Simulation summary

Crystal, Case, Theory, Remark, Result
amorphous InGaZnO_x (In/Ga/Zn molar ratio 3/2/1), "O atom (bonded to 4 In and 1 Zn; 3.05 Å from the defect) at an O vacancy holding one H (charge -1; as H on metal; the missing O was bonded to 2 In, 1 Ga and 1 Zn; nearest metals Zn at 1.8 Å, Ga at 2.0 Å, In at 2.2 Å, In at 2.6 Å and In at 3.3 Å)", r²SCAN, "not checked against measurements; a learned potential made the glass; it may ionize in a larger cell; metals trap two of the electrons, and in HSE06 such forms are almost never as stable as charge +1; includes a lasting rearrangement of the glass; without the cell's charged background, about 0.2 eV higher per unit of positive charge; with the core hole its sign may differ", initial-state O 1s core-level shift (CLS) from the mean O binding energy in the defect-free film 0.20 eV; initial-state chemical shift of the O 1s XPS binding energy from the same atom's defect-free value 0.01 eV
reaction Mo(N(CH3)2)4(g) + 2 SiH4(g) → MoSi2(s) + 4 HN(CH3)2(g) + 2 H2(g), -, RPBE//rev-vdW-DF2, "this method missed its lab check, putting depositions too far uphill", ΔEel for the reaction -3.56 eV; Gibbs free energy change at 200 °C for gaseous reactants and products each at 1 bar -5.17 eV; Gibbs free energy change at 300 °C for gaseous reactants and products each at 1 bar -5.55 eV; Gibbs free energy change at 400 °C for gaseous reactants and products each at 1 bar -5.93 eV
alpha-quartz SiO2, "Ge–S defect pair (GeSi–SO), charge -1, spin 1/2, about C1 symmetry, nucleus: O with 2 Si at 1.61 Å, 3.42 Å from the atom with the most spin", r²SCAN on HSE06 geometries, "a lower, rearranged state exists; in a test radical the isotropic part was over 25% off the all-electron value", ¹⁷O hyperfine coupling (Axx + Ayy + Azz)/3 -9.57 MHz; anisotropic ¹⁷O hyperfine coupling constant b (A∥ = a + 2b) -0.97 MHz
Cl substituting for Si at the coincidence interface of Si-terminated NiSi2(111) with Ta-terminated WC-type TaN(0001), "one solute atom per 0.88 nm², matched at 7:12 surface cells, rotated by 10.9°, TaN strained by -1% and -1%", GGA-PBEsol, "not checked against measurements; an idealized interface, with no sites tried inside the TaN", "segregation energy at the most stable site, relative to a substitutional site in bulk NiSi2 (negative = favorable segregation) -0.93 eV"